orthorhombic BGa3NP3 [Amm2], neutral gallium vacancy (next to 1 N), 32-atom cell, from the pure elements by PET-OMAD-S+D3(BJ) (machine-learned potential) -> defect formation energy 3.4 eV
Se10SnZr4, neutral selenium vacancy (site 4 of 5) in a sheet, 30-atom cell, from the pure elements by PET-OMAD-S (machine-learned potential) -> defect formation energy 1.1 eV
triclinic AuGaTe2 [P1], neutral gold-on-gallium antisite (next to 1 Au and 4 Te), 32-atom cell, from the pure elements by MACE-MPA-0 (machine-learned potential) (remark: doubtful: it includes the strain energy of another functional's geometry) -> defect formation energy 0.9 eV
monoclinic HfN6NbTi4 [Pm], neutral interstitial boron atom, 24-atom cell, from the pure elements by PET-MAD-S 1.6 (machine-learned potential) -> defect formation energy 5.6 eV
cubic In2MgSe4 [Fd-3m], neutral magnesium vacancy, 28-atom cell, from the pure elements by MACE-MPA-0 (machine-learned potential) -> defect formation energy 3.1 eV
trigonal PtS4Ti [P-3m1], neutral sulfur-on-platinum antisite, 36-atom cell, from the pure elements by rVV10 -> defect formation energy 2.1 eV
monoclinic InS4Sc6 [P21/m], neutral native indium interstitial, 44-atom cell, from the pure elements by r²SCAN+D3(BJ) (remark: doubtful: it includes the strain energy of another functional's geometry) -> defect formation energy 3.2 eV
tetragonal Mg3Si2 [P4/mbm], neutral magnesium vacancy (4-fold site), 40-atom cell, Si-rich by HSE06 (remark: doubtful: it includes the strain energy of another functional's geometry) -> defect formation energy 1.2 eV
monoclinic Al2AsB4N5 [Cm], neutral aluminum vacancy (site 2 of 2), 24-atom cell, from the pure elements by HSE06 (remark: doubtful: it includes the strain energy of another functional's geometry) -> defect formation energy 5.8 eV
GaB2NAs2 [P3m1], neutral B vacancy (next to 1 N), 54-atom cell, from the pure elements by PBEsol (remark: doubtful) -> defect formation energy 2.1 eV
Mo2Ru4CuAl [R-3m], neutral Mo vacancy, 32-atom cell, from the pure elements by r2SCAN -> defect formation energy 3.3 eV
Ba2ZnAsSb [P21/m], neutral As vacancy, 30-atom cell, from the pure elements by PET-OMAD-S (machine-learned potential) -> defect formation energy 1.9 eV